Calculations on AuCuCs2Cl2Br4 (100) in No. 139 (3.7 Å thick film) with PET-MAD-S 1.6+D3(BJ) (machine-learned potential) yield a specific surface energy of 0.26 J/m2.

Calculations on In5Hf2 (100) in No. 127 (15.3 Å thick film) with r2SCAN meta-GGA yield a specific surface energy of 1.28 J/m2.

Calculations on Mg2SeTe (11-20) in No. 160 (19.7 Å thick film) with HSE12 (remark: doubtful: it includes the strain energy of another functional's geometry) yield a specific surface energy of 0.36 J/m2.

Calculations on Ag3Pt (010) in No. 12 (8.5 Å thick film) with r2SCAN meta-GGA yield a specific surface energy of 1.26 J/m2.

With r2SCAN meta-GGA, we obtain for ZnAu3 (11-20) in No. 187 (7.3 Å thick film) a specific surface energy of 0.96 J/m2.

Calculations on In4Au3Sb2 (010) in No. 71 (7.0 Å thick film) with r²SCAN+SOC (remark: doubtful: it includes the strain energy of another functional's geometry) yield a specific surface energy of 0.50 J/m2.

With DFT (PBEsol), we obtain for the (010) surface of Ti6MoCo5 in Cmmm (6.3 Å film) a specific surface energy of 2.24 J/m2.

Calculations on Cu2CaAs2 (100) in No. 129 (4.1 Å thick film) with WC (remark: doubtful: it includes the strain energy of another functional's geometry) yield a specific surface energy of 0.91 J/m2.

With HSE06 hybrid DFT, we obtain for Al3ZnSr2 (010) in No. 8 (4.7 Å thick film) (remark: doubtful: it includes the strain energy of another functional's geometry) a specific surface energy of 0.86 J/m2.

Calculations on MgBa2S2I2 (100) in No. 139 (7.4 Å thick film) with vdW-DF3-opt1 (remark: doubtful: it includes the strain energy of another functional's geometry) yield a specific surface energy of 0.58 J/m2.

Calculations on the (100) surface of PtPd3 in I4/mmm (3.9 Å film) with r2SCAN meta-GGA yield a specific surface energy of 1.80 J/m2.

Calculations on Ni5Ta (110) in No. 12 (12.8 Å thick film) with DFT (PBEsol) yield a specific surface energy of 2.85 J/m2.

With r2SCAN meta-GGA, we obtain for MoNbN (110) in No. 129 (8.7 Å thick film) a specific surface energy of 2.40 J/m2.

With PET-MAD-S 1.6 (machine-learned potential), we obtain for GaRhLa (100) in No. 129 (4.3 Å thick film) a specific surface energy of 1.11 J/m2.

With HSE06 hybrid DFT, we obtain for the (100) surface of LaYSbO2 in I4mm (7.8 Å film) (remark: doubtful: it includes the strain energy of another functional's geometry) a specific surface energy of 0.84 J/m2.

With mBEEF, we obtain for AuPtNb (010) in No. 63 (14.9 Å thick film) (remark: doubtful: it includes the strain energy of another functional's geometry) a specific surface energy of 2.54 J/m2.

With DFT (PBEsol), we obtain for V3B3C (001) in No. 63 (4.4 Å thick film) a specific surface energy of 3.89 J/m2.

With MS-PBEl, we obtain for Ga2SrSi2 (11-20) in No. 164 (8.4 Å thick film) (remark: doubtful: it includes the strain energy of another functional's geometry) a specific surface energy of 0.58 J/m2.

With MS1, we obtain for the (11-20) surface of RbNaPb2As2 in P3m1 (10.7 Å film) (remark: doubtful: it includes the strain energy of another functional's geometry) a specific surface energy of 0.37 J/m2.

With DFT (PBEsol), we obtain for Mo3N2 (10-11) in No. 167 (8.3 Å thick film) a specific surface energy of 2.39 J/m2.

With HSE12s, we obtain for RhIr4 (10-11) in No. 166 (9.3 Å thick film) (remark: doubtful: it includes the strain energy of another functional's geometry) a specific surface energy of 3.24 J/m2.

Calculations on Ta2Na2SeS3 (11-20) in No. 156 (5.1 Å thick film) with r2SCAN meta-GGA (remark: doubtful: it includes the strain energy of another functional's geometry) yield a specific surface energy of 1.06 J/m2.

With MACE-MPA-0 (machine-learned potential), we obtain for HgCdOSe (100) in No. 29 (13.4 Å thick film) a specific surface energy of 0.30 J/m2.

With HSE06 hybrid DFT, we obtain for Pt2IrNb3 (101) in No. 123 (10.9 Å thick film) (remark: doubtful: it includes the strain energy of another functional's geometry) a specific surface energy of 2.95 J/m2.